Calculated properties

compound	space group	system	method	remark	result
Ga4Al2SbPAs4	C2	(001) biaxial strain, ε_∥ = +2%, ε_⊥ = 0	HSE06@PBE	-	computed direct gap E_g,dir 1.075 eV
Ga4P2AsSb	Cm	-	GGA-PBEsol	-	B_0 70 GPa
GaAlNP	Cm	-1% isotropic strain within the (010) plane	GGA-PBE	-	energy relative to the unstrained structure 2.290 meV atom⁻¹; average in-plane stress (tensile positive) -2.220 GPa
NbCoAl2	P4/mmm	-	GGA-PBEsol	-	DOS within ~0.2 eV of E_F 0.779 states/eV per atom; mean carrier speed at the Fermi energy 3.465 10⁵ m/s
TaSi3C4	P3m1	+0.8% uniaxial deformation along [0001]	GGA-PBE	-	a-axis lattice constant 3.160 angstrom; unit-cell edge length c 10.70 angstrom; ρ 5.620 g cm⁻³; mean nearest-neighbor separation 1.931 angstrom; distance from tantalum to the closest atom in its first coordination shell 2.049 angstrom; distance from tantalum to the furthest atom in its first coordination sphere 2.188 angstrom
C	-	two-dimensional (2D) nanosheet, in-plane uniaxial ε = +2%, ⊥ shortest lattice translation	HSE	doubtful	work function φ 4.35 eV
W3NbS2Se6	P3m1	-	PBE+D3(BJ)	-	ρ 8.404 g cm⁻³; mean nearest-neighbor separation 2.507 angstrom; a-axis lattice constant 3.277 angstrom; unit-cell edge length c 25.13 angstrom; mean bond length between the Nb site and its 6 nearest neighbours 2.566 angstrom
In6GaP2As5	R3m	-	PET-MAD-S 1.6 (machine-learned potential)	-	single-crystal elastic constant C44 23.86 GPa; ν (Hill average) 0.300; calculated Vickers hardness (empirical relation) 4.102 GPa; aggregate compressional wave velocity V_P 4.247 km s⁻¹; polycrystalline transverse sound velocity 2.268 km s⁻¹; Debye characteristic temperature from elastic data 251.9 K
MgLa2O4	I4/mmm	(001) biaxial strain, ε_∥ = +1.6%, ε_⊥ = 0	PET-OMat-S+D3(BJ) (machine-learned potential)	-	energy relative to the unstrained structure 6.358 meV atom⁻¹; average in-plane stress (tensile positive) 4.514 GPa
Ge4SiC3	P3m1	-	r²SCAN	-	DOS within ~0.2 eV of E_F 0.177 states/eV per atom
MgHgH3F	Amm2	-	PET-MAD-S 1.6 (machine-learned potential)	-	volume per atom 12.0 Å^3/atom
WMoSeTe2S	P3m1	+1.5% isotropic strain within the (0001) plane	LDA	doubtful: it includes the strain energy of another functional's geometry	energy relative to the unstrained structure 18.40 meV atom⁻¹
Sr2ZrSnO6	I4/m	in the Ba2ZrSnO6 lattice	LDA	-	computed direct gap E_g,dir 3.600 eV
MoSSe	P-6m2	-	PBE+D3(BJ)	-	volume per atom 18.5 Å^3/atom
SnSi3	P-4m2	-1% isotropic strain within the (110) plane	GGA-PBEsol	-	energy relative to the unstrained structure 1.946 meV atom⁻¹; average in-plane stress (tensile positive) -1.333 GPa
Nb4V2Ir6Zn	R-3m	-	GGA-PBE	-	magnetic moment per atom 0.00 μB/atom
α-VSO5	-	treated as non-magnetic	GGA-PBEsol	-	energy relative to the solution obtained from ferromagnetic initial spins 362.6 meV per V atom
NaCuS	P4/nmm	+3% isotropic strain within the (001) plane	LDA	-	computed direct gap E_g,dir 0.385 eV
Co6Pd	C2/m	-	GGA-PBEsol	-	DOS within ~0.2 eV of E_F 1.059 states/eV per atom; electron spin polarization in an energy window around E_F -72.95 %; maximum local spin moment 1.703 Bohr magnetons
InGaSe2	P4/mmm	-	GGA-PBEsol	without LO-TO splitting	highest Γ-point phonon frequency 158 cm⁻¹
HfZrTa2S8	P2/m	-3% [010] uniaxial strain, lateral dimensions fixed	GGA-PBE	-	DOS within ~0.4 eV of E_F 0.322 states/eV per atom
TiTaRu2	P4/mmm	-	revPBE	-	DOS within ~0.2 eV of E_F 0.766 states/eV per atom; mean carrier speed at the Fermi energy 3.476 10⁵ m/s
La3ScGe3	P-6m2	-	SevenNet-l3i5 (machine-learned potential)	-	enthalpy of formation -0.77 eV/atom
InAl3AsSb3	Cm	-	WC	doubtful: it includes the strain energy of another functional's geometry	enthalpy of formation -0.17 eV/atom